Simulation summary

When Fe8Ni2InGa3 (Pm) is calculated with SOGGA11, the D(E) averaged from about 0.4 eV below to about 0.4 eV above EF is 0.651 states/eV per atom, the spin polarization near the Fermi level is 5.83 % and the maximum atom-resolved spin moment is 2.195 μ_B.
When the neutral Cu interstitial (Cu(i)) in Fr2AgF6 (Fm-3m) (calculated in a cell of 36 atoms) is calculated with r2SCAN-L (remark: doubtful: the average over energy may be far from the value at the Fermi level itself, and can even change the other way), the D(E) averaged from about 0.4 eV below to about 0.4 eV above EF is 0.142 states/eV per atom.
We ran TM on a Lu-on-Ca substitution (Lu(Ca)) in pyrochlore Ca2Ru2O7 (1 of 8 replaced) and found that its D(E) averaged from about 0.4 eV below to about 0.4 eV above EF is 0.614 states/eV per atom.
We ran optPBE-vdW on CuAsSe (Pnma) and found that its D(E) averaged from about 0.4 eV below to about 0.4 eV above EF is 0.166 states/eV per atom.
We ran PBEsol on Mn2Co2Ni2Au2N (Fmmm) and found that its D(E) averaged from about 0.4 eV below to about 0.4 eV above EF is 0.818 states/eV per atom, its spin polarization near the Fermi level is -22.50 %, its maximum atom-resolved spin moment is 2.825 μ_B and its excess enthalpy over a mechanical mixture of I4/mmm Mn2Ni4Au2N and I4/mmm Mn2Co4Au2N is 8.303 meV per atom.
We ran PBEsol on a neutral Al vacancy (V(Al)) (4-fold site) in Sr2Pt4CuAl3 (P-4m2) (calculated in a cell of 30 atoms) and found that its D(E) averaged from about 0.4 eV below to about 0.4 eV above EF is 0.415 states/eV per atom.
When TiV (P4/nmm) is calculated with r2SCAN+SOC, the D(E) averaged from about 0.4 eV below to about 0.4 eV above EF is 1.490 states/eV per atom.
We ran PBEsol on a Sc-on-In substitution (Sc(In)) in InBi (P4/nmm) (1 of 16 replaced) and found that its D(E) averaged from about 0.4 eV below to about 0.4 eV above EF is 0.422 states/eV per atom.